First-principles data

compound  space group  case  functional  computed largest gap near E_F [eV]  computed electronic gap between occupied and empty levels [eV]  measured
γ-TeO2  P212121  Se substituting for O (next to 1 Te), 1 in 16  PBEsol  2.195  2.195  undoped TeO2 (amorphous): optical gap = 3.44 eV